r2SCAN gives a (010)-oriented surface of AlKOS in Cmce, orthorhombic a surface energy of 0.12 J/m2.
r2SCAN predicts that a (100)-oriented surface of Pt$_{5}$Sn$_{4}$Zr$_{4}$ in P$\bar{4}$3m, cubic has a surface energy of 1.57 J/m2.
r2SCAN gives a (0001)-oriented surface of B$_{4}$BiO$_{12}$Sc$_{2}$Y in R$\bar{3}$, rhombohedral a surface energy of 0.81 J/m2.
r2SCAN predicts that a (100)-oriented surface of MgMo$_{2}$O$_{7}$ in Pa$\bar{3}$, cubic has a surface energy of 0.27 J/m2.
r2SCAN gives the (100) surface of CaMgAl2Si2N6 in P1 (remark: may be polar) a surface energy of 2.22 J/m2.
r2SCAN gives a (11$\bar{3}$)-oriented surface of Hf$_{2}$Si$_{3}$V$_{2}$ in P2$_{1}$/c, monoclinic a surface energy of 2.45 J/m2.
r2SCAN predicts that a (02$\bar{2}$1)-oriented surface of Os$_{2}$Re$_{3}$Sc$_{2}$Zr in R$\bar{3}$m, rhombohedral has a surface energy of 2.57 J/m2.
r2SCAN gives a (011)-oriented surface of GeOs$_{5}$TaTi$_{3}$ in P2$_{1}$/m, monoclinic a surface energy of 2.78 J/m2.